PBEsol on HSE06 geometries predicts that a complex of In replacing Zn and a Zn vacancy in zincite (zinc monoxide) (charge 0, spin 1/2, about C1 symmetry, nucleus: Zn with 4 O at 1.94 to 2.00 Å, 2.0 Å from the atom with the most spin) (remark: the isotropic part lacks core polarization) has an isotropic hyperfine coupling constant of ⁶⁷Zn of -13.8 MHz and a ⁶⁷Zn anisotropic hyperfine constant b (A∥ = a + 2b) of -2.03 MHz.